First-principles data

formula	case	functional	remark	result
SnF4(001)	ligand transfer F* + AlCl2(CH3) → Cl* + AlFCl(CH3), which hands Cl to a top Sn atom (originally bonded to 6 F), periodic surface cell, 1.65 nm² in area	r2SCAN+rVV10	-	atomic charge of the reacting Sn atom at the transition state from Bader analysis 2.72 e; atomic charge of the reacting F atom at the transition state from Bader analysis -0.79 e; atomic charge of the reacting Al atom at the transition state from Bader analysis 2.44 e; atomic charge of the reacting Cl atom at the transition state from Bader analysis -0.54 e
bare (110)-oriented rutile SnO2 surface	etch step CF4(g) → CF3 (on 1 O) + F (on 1 Sn) (CF4 breaking its C-F bond), simulation box with 1.29 nm² in-plane area	r2SCAN+rVV10	sensitive to the slab's thickness; charges from the smooth valence density	Bader effective charge of the reacting Sn atom at the reaction's saddle point 2.60 e; Bader effective charge of the reacting O atom at the reaction's saddle point -1.19 e; Bader effective charge of the reacting C atom at the reaction's saddle point 2.55 e; Bader effective charge of the reacting F atom at the reaction's saddle point -0.72 e